DFT results

- SnGe3 in C2/m, (001) surface, 21.5 Å film, hydrogen-capped: GGA-PBE WF 4.1 eV
- YHfNi4 in F-43m: r²SCAN volume 14 Å³/atom
- C49 ZrSi2 (110) surface, slab thickness = 3.6 Å: LDA WF 3.4 eV [experiment: ZrSi2 (Cmcm): work function 3.8 eV (298 K)]
- Si4C3Ge in Amm2, boron dopant on a carbon site (BC) (site 1 of 2), with 16.7% boron: RPBE density of states within about 0.4 eV of the Fermi energy 0.100 states/eV per atom
- CsAlBr4 in Pnma, (100) surface, 12.6 Å film: GGA-PBEsol ionisation energy 6.6 eV
- Ca2ZnCdO4 in P-42m: GGA-PBE formation energy -2.0 eV atom⁻¹
- monoclinic In2Ge2O7 (110) surface, slab thickness = 15.9 Å: GGA-PBE calculated minimum direct band gap 1.637 eV [experiment: bulk In2Ge2O7 (C2/m): band gap 4.43 eV]
- TaVC (11-20) surface in P3m1, slab thickness = 6.1 Å: GGA-PBEsol (remark: doubtful: it includes the strain energy of another functional's geometry) surface energy σ 3.7 J/m^2
- CsCl-type SiCo (110) surface in Pm-3m, slab thickness = 13.8 Å: r²SCAN (remark: doubtful: it includes the strain energy of another functional's geometry) surface energy σ 1.1 J/m^2
- ordered AlAs0.5Sb0.5 (11-20) surface in R3m, slab thickness = 10.5 Å: SCAN (remark: doubtful: it includes the strain energy of another functional's geometry) surface energy σ 0.7 J/m^2
- TeSe3 in Im-3m: SevenNet-l3i5 (machine-learned potential) volume 25 Å³/atom
- vacancy-ordered double perovskite Cs2SnI6: GGA-PBE formation energy -1.1 eV atom⁻¹